Calculations on Al4Ag4Ba3 (I-43m) with r²SCAN yield a shortest Ag–Al bond length of 2.64 Å and a shortest Ba–Ag bond length of 3.42 Å.

Calculations on Tl4GeSiS6 (P1) with r2SCAN+rVV10 yield a per-atom electron population of the occupied Tl(6s) states of 1.9, a thallium 6s band centre (filled states only, valence band top at zero) of -4.03 eV, a per-atom electron population of the occupied Tl(6p) states of 0.9, a per-atom electron population of the occupied Ge(4s) states of 1.2, a germanium 4s band centre (filled states only, valence band top at zero) of -10.05 eV and a per-atom electron population of the occupied Ge(4p) states of 2.2.

Calculations on FeRbSbF6 (P1) with r2SCAN+U shifted to the HSE06 gap yield a threshold energy for direct absorption of 1 per micrometer of 4.23 eV, a computed optical absorption onset relative to E_g of 0.17 eV, a threshold energy for direct absorption of 10 per micrometer of 5.76 eV, an absorption coefficient at 589 nm from direct transitions of 0.00 per μm and a maximum theoretical PV efficiency for a 0.5-micrometer-thick absorber (direct absorption only) of 0.0 %.

Calculations on Tl6PoO12 (R-3) with r²SCAN yield a Bader volume averaged over Tl sites of 15.9 Å^3, a Bader volume averaged over Po sites of 12.0 Å^3 and a Bader volume averaged over O sites of 13.2 Å^3.

Calculations on InBaAs (P3m1) with r2SCAN+rVV10 yield an effective mass of electrons of 0.49 m_0.

Calculations on Zn7Al3 (C2/m) with r²SCAN yield a 400–700 nm absorption cross section per volume of a sphere in water in the small-particle limit of 6.5 μm²/μm³ and a 700–1350 nm absorption cross section per volume of a sphere in water in the small-particle limit of 0.33 μm²/μm³.

Calculations on Pd13Ni3 (Amm2) with r²SCAN yield a ρ of 11.3 g cm⁻³.

With HSE, we obtain for InCrTe3 (P21/m) a computed E_g of 0.0 eV.

Calculations on La2Fe2O5S2 (C2/m) with r²SCAN yield a per-atom electron population of the occupied O(2p) states of 4.9, an oxygen 2p band centre (filled states only, valence band top at zero) of -2.52 eV, a per-atom electron population of the occupied S(3p) states of 4.3 and a sulfur 3p band centre (filled states only, valence band top at zero) of -2.46 eV.

Calculations on Re2Ra3O9 (R-3m) with r²SCAN yield an atomic volume of 15 Å^3/atom.

Calculations on InScNiTe3 (Cmcm) with r2SCAN+rVV10 yield a per-atom electron population of the occupied In(5p) states of 1.3, a per-atom electron population of the occupied Te(5s) states of 1.8, a Te 5s-band center vs. E_F (occupied states) of -11.39 eV, a per-atom electron population of the occupied Te(5p) states of 4.4 and a Te 5p-band center vs. E_F (occupied states) of -2.99 eV.

Calculations on Na2Sc2USe6 (C2/m) with r2SCAN+rVV10 yield a m_e* (DOS) of 9.7 m_0, a conduction band effective density of states N_c at room temperature of 7.6e+20 cm^-3, an energy difference from the first conduction band to the next with the same spin of 0.13 eV, a m_h* of 5.1 m_0, a m_dh* of 4.3 m_0 and a 300 K effective density of valence-band states N_V of 2.2e+20 cm^-3.

With r²SCAN, we obtain for Ca2SeF2 (I4/mmm) a shortest Ca–F bond length of 2.31 Å and a shortest Ca–Se bond length of 3.18 Å.

Calculations on InZr2N (Cmcm) with r²SCAN yield a Zr 4d projected DOS at the Fermi level (states/eV per Zr atom) of 0.84, an In 5s projected DOS at the Fermi level (states/eV per In atom) of 0.042, an In 5p projected DOS at the Fermi level (states/eV per In atom) of 0.23 and a N 2p projected DOS at the Fermi level (states/eV per N atom) of 0.12.

Calculations on BaNiAuGa2 (P4/nmm) with r²SCAN yield an average partial charge on barium by Bader partitioning of 1.28 e, an average partial charge on nickel by Bader partitioning of -0.45 e, an average partial charge on gold by Bader partitioning of -1.13 e and an average partial charge on gallium by Bader partitioning of 0.15 e.

With r²SCAN, we obtain for WNb6Ta2 (P-1) an atomic volume of 18 Å^3/atom.

Calculations on NpAs2 (neptunium diarsenide) (P4/nmm) with r²SCAN yield a N(E_F) of 0.39 per eV per atom.

With r²SCAN, we obtain for CsPb(BF4)3 (Cm) a computed smallest direct gap including spin–orbit coupling (SOC) of 6.26 eV.

With HSE, we obtain for C17H10BrNO3 (P-1) a computed E_g^dir of 3.15 eV and a computed band gap in the presence of spin-orbit coupling of 3.09 eV.

Calculations on ZnRhSr3 (Pmmn) with r²SCAN yield a worst-axis resistivity scaling figure of merit ρ_0 × λ of 36.3 ×10⁻¹⁶ Ω m².

With r²SCAN, we obtain for Ga4PtPd3Y2 (P-4m2) a real dielectric function ε_1(633 nm) of -9.0 and an ε_2 at 633 nm of 11.

Calculations on Al3Ti2Zr (Cmmm) with r²SCAN yield a worst-axis resistivity scaling figure of merit ρ_0 × λ of 24.4 ×10⁻¹⁶ Ω m².

With r2SCAN+U, we obtain for ReTiCa2O6 (P2_1/m) a m_e* at 22° from [10−1] of 2.4 m_0, an effective electron mass at 23° to the a direction of 3.4 m_0 and a b-axis electron effective mass of 5.2 m_0.

With r2SCAN+rVV10, we obtain for IrPd3Te8 (C2/m) a reflectivity (450 nm) of 62 %, a reflectivity (550 nm) of 66 %, a reflectivity (633 nm) of 67 % and a reflectivity (650 nm) of 67 %.